First-principles data

We ran r2SCAN+U on FeAsO3 (P2_1/c) and found that its heat of formation is -1.4 eV per atom. We ran DFT (r2SCAN) on Sc2Hf3ZrC3N3 (Pmma) and found that its heat of formation is -1.6 eV per atom. When Ba4Sr5Mn8TiO27 (R3m) is calculated with DFT (r2SCAN), the heat of formation is -2.7 eV per atom. When Pb2(BF4)F3 (R-3m) is calculated with r2SCAN+rVV10, the heat of formation is -2.7 eV per atom. When Ag12Al5B (Amm2) is calculated with DFT (r2SCAN), the heat of formation is 0.1 eV per atom. We ran DFT (r2SCAN) on ZnPt3O7 (R-3) and found that its heat of formation is -0.8 eV per atom. When KSb5S8 (Pc) is calculated with r2SCAN+rVV10, the heat of formation is -0.5 eV per atom. When normal spinel Mg2TiO4 (Fd-3m) is calculated with hybrid DFT (HSE06), the heat of formation is -3.0 eV per atom. Measurements on it find a formation enthalpy of -2163.3 kJ/mol, or -3.203 eV/atom (298 K). When CaNiSn (Pnma) is calculated with DFT (r2SCAN), the heat of formation is -0.5 eV per atom. We ran DFT (r2SCAN) on RhIr3Si2 (P2_1/m) and found that its heat of formation is -0.6 eV per atom. We ran hybrid DFT (HSE06) on Ba2InAlO5 (Imma) and found that its heat of formation is -2.6 eV per atom. When Sr3Y8CuF32 (P1) is calculated with DFT (r2SCAN), the heat of formation is -4.2 eV per atom. We ran DFT (r2SCAN) on Nb2O5 (C2/c) and found that its heat of formation is -2.9 eV per atom. Experimentally, Nb2O5 (phase not stated) has a formation enthalpy of -455.2 kcal/mol (298 K, combustion calorimetry). When La3Ir2Zn (Pnma) is calculated with DFT (r2SCAN), the heat of formation is -0.7 eV per atom. When HfTiRh2 (I4/mmm) is calculated with DFT (r2SCAN), the heat of formation is -0.8 eV per atom. When ScAlHf3MoN6 (C2) is calculated with DFT (r2SCAN), the heat of formation is -1.6 eV per atom. We ran DFT (r2SCAN) on WMoC2 (P-6m2) and found that its heat of formation is -0.2 eV per atom. We ran r2SCAN+rVV10 on Pb11GdSbTe17 (P1) and found that its heat of formation is -0.4 eV per atom. When Mn2SnO6 (P-31m) is calculated with r2SCAN+rVV10, the heat of formation is -2.0 eV per atom. We ran optB86b-vdW on RbNaAgSeCl (Cmc21) and found that its heat of formation is -1.2 eV per atom. We ran r2SCAN0 on BaY3Si8CN13 (P3) and found that its heat of formation is -1.5 eV per atom. When Ta4Ag (C2/m) is calculated with DFT (r2SCAN), the heat of formation is 0.0 eV per atom. When Ti12Co13ZnAl33 (P4/mmm) is calculated with DFT (r2SCAN), the heat of formation is -0.5 eV per atom. We ran r2SCAN+rVV10 on Li2BeB4C4 (P2_1/m) and found that its heat of formation is -0.3 eV per atom.